hybrid DFT (HSE06) gives MoCoNi2Si5 (Imm2) (remark: doubtful: it includes the strain energy of another functional's geometry) a formation energy from the elements of -0.24 eV/atom. DFT (PBEsol) gives Pd2Cd3In3 (Amm2) (remark: doubtful: it relaxed to a cell whose proportions differ from the given one's by over 8%) a DOS within ~0.4 eV of E$_{F}$ of 0.302 states/eV per atom and an E$_{mix}$ (ref. PdIn$_{3}$ and PdCd$_{3}$, both Cmcm) of -10.51 meV per atom.